Computed values

Crystal & Case & Theory & Remark & Result \\
\hline
non-crystalline In–Ga–Zn oxide with [In]:[Ga]:[Zn] = 2:1:3 & O atom (bonded to 1 In, 1 Ga and 1 Zn; 3.94 Å from the defect) at an O vacancy holding two H (charge 0; as two H on metals; the missing O was bonded to 2 In and 2 Zn; nearest metals In at 2.2 Å, In at 2.2 Å, Zn at 2.4 Å, Zn at 3.1 Å and Zn at 3.1 Å) & r²SCAN & such values missed their lab check; a learned potential made the glass & quadrupole coupling C_Q of ¹⁷O 4.88 MHz; field-gradient asymmetry η 0.59 \\
non-crystalline In-Zn oxide of metal composition In:Zn = 1:2 & O atom (bonded to 1 In and 3 Zn; 2.74 Å from the defect) at an O vacancy holding one H (charge +1; as H on metal; the missing O was bonded to 2 In and 2 Zn; nearest metals Zn at 1.9 Å, In at 2.1 Å, In at 2.2 Å, Zn at 2.7 Å and Zn at 3.4 Å) & HSE06 on r2SCAN geometries & such values missed their lab check; a learned potential made the glass; includes a lasting rearrangement of the glass; the sign means little, as η is near 1 & quadrupole coupling C_Q of ¹⁷O -1.96 MHz \\
non-crystalline In-Ga oxide of metal composition In:Ga = 2:1 & O atom (bonded to 1 In and 2 Ga; 2.78 Å from the defect) at an O vacancy (charge +2; the missing O was bonded to 3 Ga; nearest metals Ga at 2.2 Å, Ga at 2.5 Å, Ga at 2.6 Å, Ga at 2.8 Å and Ga at 3.1 Å) & HSE06 on r2SCAN geometries & such values missed their lab check; a learned potential made the glass; the structure isn't a minimum in HSE06 & quadrupole coupling C_Q of ¹⁷O 6.44 MHz \\
non-crystalline In–Ga–Zn oxide with [In]:[Ga]:[Zn] = 1:2:1 & O atom (bonded to 2 In and 1 Ga; to 1 In, 1 Ga and 1 Zn without the defect; 2.78 Å from the defect) at an O vacancy holding one H (charge +1; as H on metal; the missing O was bonded to 1 In and 2 Zn; nearest metals Zn at 1.9 Å, In at 1.9 Å, Zn at 1.9 Å, Ga at 3.5 Å and Ga at 3.7 Å) & r²SCAN & such values missed their lab check; a learned potential made the glass; includes a lasting rearrangement of the glass & quadrupole coupling C_Q of ¹⁷O 4.54 MHz; field-gradient asymmetry η 0.39 \\
amorphous Ga-Zn oxide (Ga:Zn = 5:1) & O atom (bonded to 3 Ga; 2.20 Å from the defect) at an O vacancy (charge +2; the missing O was bonded to 2 Ga and 1 Zn; nearest metals Ga at 1.6 Å, Ga at 2.4 Å, Zn at 2.8 Å, Ga at 3.4 Å and Ga at 3.6 Å) & LAK on r2SCAN geometries & such values missed their lab check; a learned potential made the glass & quadrupole coupling C_Q of ¹⁷O 4.47 MHz \\
amorphous In-Zn oxide (In:Zn = 2:1) & O atom (bonded to 2 In and 2 Zn; 2.81 Å from the defect) at interstitial H (charge -1; as H on metal; nearest metals In at 1.8 Å, In at 1.8 Å, In at 3.2 Å, In at 3.5 Å and In at 3.6 Å) & LAK on r2SCAN geometries & such values missed their lab check; a learned potential made the glass; usually not the lowest form at this charge; includes a lasting rearrangement of the glass & quadrupole coupling C_Q of ¹⁷O 3.66 MHz \\
a-InGaZnO4 at a low density of 4.75 g/cm³ & O atom (bonded to 1 In, 1 Ga and 2 Zn; 2.64 Å from the defect) at an O vacancy holding one H (charge -1; as H on metal; the missing O was bonded to 2 In, 1 Ga and 1 Zn; nearest metals In at 1.7 Å, Ga at 2.0 Å, In at 2.4 Å, Zn at 2.7 Å and Zn at 3.4 Å) & LAK on r2SCAN geometries & such values missed their lab check; a learned potential made the glass; it may ionize in a larger cell; metals trap two of the electrons, and in HSE06 such forms are almost never as stable as charge +1 & quadrupole coupling C_Q of ¹⁷O -2.60 MHz \\
amorphous Ga-Zn oxide (Ga:Zn = 1:2) & O atom (bonded to 2 Ga and 1 Zn at 1.86 to 2.01 Å), defect-free, quenched sample 7 & LAK on r2SCAN geometries & such values missed their lab check; a learned potential made the glass & quadrupole coupling C_Q of ¹⁷O 5.72 MHz \\
non-crystalline In–Ga–Zn oxide with [In]:[Ga]:[Zn] = 10:1:1 & O atom (bonded to 3 In and 1 Ga; 2.42 Å from the defect) at interstitial H (charge -1; as H on metal; nearest metals In at 1.9 Å, In at 2.1 Å, Ga at 2.3 Å, Ga at 2.6 Å and In at 2.8 Å) & LAK on r2SCAN geometries & such values missed their lab check; a learned potential made the glass; usually not the lowest form at this charge & quadrupole coupling C_Q of ¹⁷O -3.74 MHz \\
non-crystalline In-Zn oxide of metal composition In:Zn = 1:5 & O atom (bonded to 1 In and 3 Zn at 1.97 to 2.13 Å) (the higher in coupling of 2 such), defect-free, quenched sample 6 & LAK on r2SCAN geometries & such values missed their lab check; a learned potential made the glass & quadrupole coupling C_Q of ¹⁷O 2.08 MHz \\
non-crystalline In-Ga oxide of metal composition In:Ga = 1:1 & O atom (bonded to 3 In and 1 Ga; 3.15 Å from the defect) at an O vacancy holding two H (charge 0; as two H on metals; the missing O was bonded to 3 In and 1 Ga; nearest metals In at 1.9 Å, In at 2.1 Å, Ga at 2.4 Å, In at 2.5 Å and In at 3.9 Å) & r²SCAN & such values missed their lab check; a learned potential made the glass & quadrupole coupling C_Q of ¹⁷O -2.40 MHz; field-gradient asymmetry η 0.88 \\
amorphous-phase In2O3 & O atom (bonded to 4 In; 2.98 Å from the defect) at an O vacancy with one H 2.5 Å away (charge -1; as H on metal; the missing O was bonded to 3 In; the metals nearest to the vacant site are In at 1.7 Å, In at 2.0 Å, In at 2.5 Å, In at 3.3 Å and In at 4.0 Å) & HSE06 on r2SCAN geometries & such values missed their lab check; a learned potential made the glass; it may ionize in a larger cell; metals trap two of the electrons, and in HSE06 such forms are almost never as stable as charge +1 & quadrupole coupling C_Q of ¹⁷O 1.99 MHz \\
amorphous Ga-Zn oxide (Ga:Zn = 2:1) & O atom (bonded to 2 Ga and 1 Zn; 3.85 Å from the defect) (the lower in coupling of 2 such) at interstitial H (charge +1; as a hydroxyl; nearest metals Zn at 2.4 Å, Zn at 2.5 Å, Ga at 2.6 Å, Zn at 2.7 Å and Ga at 3.0 Å) & r²SCAN & such values missed their lab check; a learned potential made the glass; includes a lasting rearrangement of the glass; the sign means little, as η is near 1 & quadrupole coupling C_Q of ¹⁷O -2.90 MHz; field-gradient asymmetry η 0.91 \\
amorphous In-Ga-Zn oxide (In:Ga:Zn = 1:1:4) & O atom (bonded to 1 In, 1 Ga and 1 Zn; 2.81 Å from the defect) at an O vacancy holding one H (charge +1; as H on metal; the missing O was bonded to 1 In and 3 Zn; nearest metals Zn at 1.8 Å, Zn at 1.8 Å, Zn at 2.0 Å, In at 2.4 Å and Ga at 3.6 Å) & HSE06 on r2SCAN geometries & such values missed their lab check; a learned potential made the glass & quadrupole coupling C_Q of ¹⁷O 5.17 MHz \\
non-crystalline In–Ga–Zn oxide with [In]:[Ga]:[Zn] = 2:1:1 & O atom (bonded to 4 In; to 3 In without the defect; 3.00 Å from the defect) at an O vacancy holding one H (charge +1; as H on metal; the missing O was bonded to 3 In; nearest metals In at 1.9 Å, In at 2.1 Å, In at 2.3 Å, In at 3.1 Å and Ga at 3.3 Å) & r²SCAN & such values missed their lab check; a learned potential made the glass & quadrupole coupling C_Q of ¹⁷O 3.77 MHz; field-gradient asymmetry η 0.51 \\
non-crystalline In-Ga oxide of metal composition In:Ga = 1:5 & O atom (bonded to 3 Ga; 2.88 Å from the defect) at an O vacancy with two H 4.0 and 5.8 Å away (charge +2; as one H on metal and a hydroxyl; the missing O was bonded to 3 Ga; the metals nearest to the vacant site are Ga at 2.1 Å, Ga at 2.2 Å, Ga at 2.6 Å, Ga at 2.8 Å and Ga at 3.0 Å) & LAK on r2SCAN geometries & such values missed their lab check; a learned potential made the glass; includes a lasting rearrangement of the glass & quadrupole coupling C_Q of ¹⁷O 6.38 MHz \\
non-crystalline In-Zn oxide of metal composition In:Zn = 5:1 & O atom (bonded to 4 In; 3.26 Å from the defect) at an O vacancy (charge 0; the missing O was bonded to 3 In; nearest metals In at 1.6 Å, In at 1.9 Å, In at 2.1 Å, In at 3.6 Å and In at 3.6 Å) & r²SCAN & such values missed their lab check; a learned potential made the glass & quadrupole coupling C_Q of ¹⁷O 1.68 MHz; field-gradient asymmetry η 0.51 \\
non-crystalline In–Ga–Zn oxide with [In]:[Ga]:[Zn] = 2:1:2 & O atom (neighbours Ga at 1.93 Å (which has 3 O), In at 2.06 Å (5 O), In at 2.08 Å (4 O); 2.99 Å from the defect) at an O vacancy (charge 0; the missing O was bonded to 1 In, 1 Ga and 1 Zn; nearest metals Ga at 1.7 Å, Zn at 1.8 Å, Zn at 2.6 Å, In at 2.9 Å and Ga at 3.7 Å) & HSE06 on r2SCAN geometries & such values missed their lab check; a learned potential made the glass & quadrupole coupling C_Q of ¹⁷O 5.69 MHz; field-gradient asymmetry η 0.22 \\
amorphous In-Ga-Zn oxide (In:Ga:Zn = 2:3:1) & O atom (bonded to 1 In, 1 Ga and 1 Zn; 3.21 Å from the defect) at interstitial H (charge +1; as a hydroxyl; nearest metals Ga at 2.6 Å, In at 2.7 Å, In at 2.7 Å, Zn at 3.2 Å and Ga at 3.2 Å) & r²SCAN & such values missed their lab check; a learned potential made the glass; includes a lasting rearrangement of the glass; the sign means little, as η is near 1 & quadrupole coupling C_Q of ¹⁷O -2.28 MHz; field-gradient asymmetry η 0.90 \\
non-crystalline Ga-Zn oxide of metal composition Ga:Zn = 1:5 & O atom (bonded to 4 Zn; 3.32 Å from the defect) at an O vacancy (charge +2; the missing O was bonded to 5 Zn; nearest metals Zn at 2.3 Å, Zn at 2.3 Å, Zn at 2.4 Å, Zn at 2.6 Å and Zn at 2.7 Å) & LAK on r2SCAN geometries & such values missed their lab check; a learned potential made the glass; includes a lasting rearrangement of the glass & quadrupole coupling C_Q of ¹⁷O 3.12 MHz \\
amorphous In-Ga-Zn oxide (In:Ga:Zn = 1:4:1) & O atom (bonded to 2 Ga and 1 Zn; 3.96 Å from the defect) at an O vacancy with one H 2.5 Å away (charge +1; as H on metal; the missing O was bonded to 3 Ga; the metals nearest to the vacant site are Ga at 1.8 Å, Ga at 2.2 Å, Ga at 2.3 Å, Zn at 2.8 Å and Ga at 3.1 Å) & LAK on r2SCAN geometries & such values missed their lab check; a learned potential made the glass & quadrupole coupling C_Q of ¹⁷O -4.66 MHz \\
non-crystalline In–Ga–Zn oxide with [In]:[Ga]:[Zn] = 1:3:2 & O atom (bonded to 3 Ga; 3.02 Å from the defect) at interstitial H (charge -1; as a hydroxyl; nearest metals Zn at 2.7 Å, Ga at 2.7 Å, Ga at 2.9 Å, In at 2.9 Å and Ga at 3.2 Å) & HSE06 on r2SCAN geometries & such values missed their lab check; a learned potential made the glass; metals trap two of the electrons, and in HSE06 such forms are almost never as stable as charge +1 & quadrupole coupling C_Q of ¹⁷O 5.99 MHz \\
non-crystalline In–Ga–Zn oxide with [In]:[Ga]:[Zn] = 3:2:1 & O atom (bonded to 2 In and 1 Ga; 3.15 Å from the defect) at interstitial H (charge -1; as H on metal; nearest metals Zn at 1.7 Å, In at 1.8 Å, In at 2.6 Å, In at 3.3 Å and Ga at 3.7 Å) & HSE06 on r2SCAN geometries & such values missed their lab check; a learned potential made the glass; usually not the lowest form at this charge & quadrupole coupling C_Q of ¹⁷O 6.10 MHz \\
non-crystalline Ga-Zn oxide of metal composition Ga:Zn = 1:1 & O atom (bonded to 3 Ga; 3.47 Å from the defect) at interstitial H (charge -1; as a hydroxyl; nearest metals Ga at 2.3 Å, Zn at 2.4 Å, Zn at 2.6 Å, Zn at 2.7 Å and Zn at 2.9 Å) & HSE06 on r2SCAN geometries & such values missed their lab check; a learned potential made the glass; metals trap two of the electrons & quadrupole coupling C_Q of ¹⁷O 5.56 MHz \\
amorphous In-Ga-Zn oxide (In:Ga:Zn = 5:1:3) & O atom (bonded to 2 In and 1 Zn; 2.55 Å from the defect) at an O vacancy with one H 2.4 Å away (charge -1; as H on metal; the missing O was bonded to 2 In, 1 Ga and 1 Zn; the metals nearest to the vacant site are In at 1.5 Å, In at 1.8 Å, Zn at 2.6 Å, Ga at 2.9 Å and Zn at 3.7 Å) & LAK on r2SCAN geometries & such values missed their lab check; a learned potential made the glass; it may ionize in a larger cell; metals trap two of the electrons, and in HSE06 such forms are almost never as stable as charge +1 & quadrupole coupling C_Q of ¹⁷O 4.70 MHz \\